Calculated properties

low-density amorphous InGaZnO4 (5.53 g/cm³), Zn atom (bonded to 4 O; 3.51 Å from the defect) at an O vacancy (charge 0; the missing O was bonded to 1 In, 1 Ga and 1 Zn; nearest metals Zn at 1.4 Å, Ga at 1.7 Å, In at 1.9 Å, Zn at 2.8 Å and Zn at 3.4 Å) by DFT (r2SCAN) (remark: not checked against measurements; a learned potential made the glass; with the core hole its sign may differ) -> initial-state Zn 1s core-level shift (CLS) from the mean Zn binding energy in the defect-free film 0.31 eV, initial-state Zn 1s core-level binding energy shift relative to the same atom in the defect-free structure -0.12 eV
amorphous In-Zn oxide (In:Zn = 1:5), Zn atom (bonded to 5 O; 3.52 Å from the defect) at an O vacancy (charge +2; the missing O was bonded to 3 In and 2 Zn; nearest metals In at 2.5 Å, In at 2.5 Å, Zn at 2.5 Å, In at 2.6 Å and Zn at 2.7 Å) by DFT (r2SCAN) (remark: not checked against measurements; a learned potential made the glass; without the cell's charged background, about 0.2 eV higher per unit of positive charge; with the core hole its sign may differ) -> initial-state Zn 1s core-level shift (CLS) from the mean Zn binding energy in the defect-free film -0.69 eV, initial-state Zn 1s core-level binding energy shift relative to the same atom in the defect-free structure -0.27 eV
a-InGaZnO (In:Ga:Zn = 5:1:3), Zn atom (bonded to 4 O; to 5 O without the defect; 2.50 Å from the defect) at an O vacancy (charge 0; the missing O was bonded to 2 In, 1 Ga and 1 Zn; nearest metals In at 1.6 Å, In at 2.0 Å, Zn at 2.5 Å, Ga at 2.8 Å and Zn at 3.6 Å) by DFT (r2SCAN) (remark: not checked against measurements; a learned potential made the glass; with the core hole its sign may differ) -> initial-state Zn 1s core-level shift (CLS) from the mean Zn binding energy in the defect-free film -0.08 eV, initial-state Zn 1s core-level binding energy shift relative to the same atom in the defect-free structure 0.19 eV
amorphous ternary oxide containing indium and zinc in a mole ratio of 1 to 3, Zn atom (bonded to 4 O; to 5 O without the defect; 1.98 Å from the defect) at an O vacancy (charge +2; the missing O was bonded to 1 In and 3 Zn; nearest metals Zn at 2.0 Å, Zn at 2.3 Å, In at 2.6 Å, Zn at 2.7 Å and Zn at 3.3 Å) by DFT (r2SCAN) (remark: not checked against measurements; a learned potential made the glass; without the cell's charged background, about 0.2 eV higher per unit of positive charge; with the core hole its sign may differ) -> initial-state Zn 1s core-level shift (CLS) from the mean Zn binding energy in the defect-free film 0.39 eV, initial-state Zn 1s core-level binding energy shift relative to the same atom in the defect-free structure 0.17 eV